Computed values

| formula | symmetry | case | theory | remark | total spin moment per cell [μB] | maximum local spin moment [μB] |
|---|---|---|---|---|---|---|
| Ge5HfN8 | I-4 | Sb substituting for Ge (site 2 of 2), 1 in 10 | PBEsol | doubtful | 0.406 | 0.068 |
| ordered Ge<sub>1.5</sub>Si<sub>1.5</sub>N<sub>4</sub> | Pm | neutral V<sub>N</sub> center (site 1 of 8), 28-atom cell | PBE | doubtful: the moment doesn't fit the electron count, so bands are partly filled on this k-mesh | 0.875 | 0.137 |
| ordered Sc<sub>0.8</sub>Al<sub>0.2</sub>N | C2/m | neutral V<sub>Sc</sub> center (site 1 of 2), 30-atom cell | PBE | doubtful | 0.415 | 0.066 |
| lithium selenide | Immm | Zn<sub>Li</sub> center, under +0.5% of biaxial strain in the (110) plane, 6.25% Zn | PBE | doubtful | 0.110 | 0.029 |
| 4H-ZnS | P63mc | Cl substituting for S (site 2 of 2), under +2.4% of biaxial strain in the (0001) plane, 25% Cl | PBE | doubtful | 0.221 | 0.069 |
| Cd3Zn2S3Se2 | Cm | Sb substituting for S (next to 1 Cd and 3 Zn), 1 in 9 | PBEsol | doubtful: the moment doesn't fit the electron count, so bands are partly filled on this k-mesh | 0.879 | 0.182 |
| TlSbO<sub>2</sub> | P4mm | Ge<sub>Sb</sub> center, under -2.25% of biaxial strain in the (001) plane (on the ordered crystal's own axes), 1 in 8 | r2SCAN+rVV10 | doubtful | 0.415 | 0.099 |
| GeSi2N4 | P21/m | neutral Ge vacancy, 28-atom cell | AM05 | doubtful: the moment doesn't fit the electron count, so bands are partly filled on this k-mesh | 2.808 | 0.749 |
| hafnium monocarbide | P6<sub>3</sub>mc | neutral V<sub>C</sub> center (site 2 of 2), 32-atom cell | MS2 | doubtful: the moment doesn't fit the electron count, so bands are partly filled on this k-mesh | 1.437 | 0.079 |
| SbInSe2Te | R3m | neutral Se-on-Sb antisite, 35-atom cell | PBE+D3(BJ) | doubtful | 0.455 | 0.066 |
| ordered Ga<sub>0.5</sub>Al<sub>0.5</sub>N | Pmc2<sub>1</sub> | neutral V<sub>N</sub> center (site 2 of 2), 32-atom cell | PW91 | doubtful: the moment doesn't fit the electron count, so bands are partly filled on this k-mesh | 0.852 | 0.102 |
| LiMnRhO<sub>4</sub> | Imma | neutral V<sub>Mn</sub> center, 28-atom cell | PBEsol+U | - | 11 | 3.108 |
| TiSnSe4 | P3m1 | Cl substituting for Se (site 3 of 4), 1 in 16 | optB88-vdW | doubtful | 0.000 | 0.002 |
| ordered Si<sub>0.5</sub>Ge<sub>2.5</sub>N<sub>4</sub> | I-4 | neutral V<sub>Ge</sub> center (site 1 of 2), 28-atom cell | PBE+D3 | - | 4 | 0.705 |
| Ba<sub>3</sub>SrNb<sub>2</sub>O<sub>9</sub> | P-3m1 | K<sub>Ba</sub> center (12-fold site), 1 in 6 | WC | doubtful: the moment doesn't fit the electron count, so bands are partly filled on this k-mesh | 0.854 | 0.120 |
| ordered GaAs<sub>0.8</sub>Sb<sub>0.2</sub> | Cm | neutral V<sub>Ga</sub> center (site 3 of 5), 30-atom cell | HSE03 | doubtful | 0.000 | 0.000 |